Computed values

Calculations on SiH2* → SiH* + H* on Ni(111) with optB88-vdW//rev-vdW-DF2 (remark: not checked against measurements) yield a reaction energy with each species adsorbed separately of -0.32 eV.
Calculations on the gas-phase reaction AlCl3 + H2O → AlCl2(OH) + HCl with ωB97M-V (remark: not checked against measurements; the saddle lies below the separated products; the reactants first form a complex; the barrier from the reactants' complex may be much higher) yield an enthalpy of activation at 298 K (one step, relative to separated reactants) of -19.0 kJ mol⁻¹, a GTS − ΣG(separated reactants) at 298 K and 1 bar, one step of 21 kJ mol⁻¹, a GTS − ΣG(separated reactants) at 500 K and 1 bar, one step of 48 kJ mol⁻¹, a GTS − ΣG(separated reactants) at 700 K and 1 bar, one step of 75 kJ mol⁻¹ and an activation entropy ΔS‡ at 298 K and 1 bar, elementary step, referenced to the isolated reactants of -133 J/(mol K).
Calculations on the gas-phase dissociative electron attachment e⁻ + HCOOMe → OCH3 + HCO⁻ (parent molecule: methyl formate) with r2SCAN-D4//ωB97X-D3(BJ) (remark: not checked against measurements) yield a thermochemical onset at 0 K of 3.82 eV.
Calculations on the recoil ejection of H from the surface of p(2×2)-reconstructed Si(100) slab (initially adsorbate-free, tilted dimers) with HF added at an areal density of 0.8 nm⁻² (single trajectory, H bonded to 1 surface Si atom and 0.07 Å lower than the highest atom, given 3.666 eV of kinetic energy along the outward normal, 1.18 nm² supercell, T = 0 K) with r2SCAN molecular dynamics yield an elevation of H relative to its starting height at an elapsed time of 2.15 fs of 0.53 Å, an elevation of H relative to its starting height at an elapsed time of 4.98 fs of 1.05 Å, an elevation of H relative to its starting height at an elapsed time of 9.26 fs of 1.56 Å and an elevation of H relative to its starting height at an elapsed time of 15.41 fs of 2.06 Å.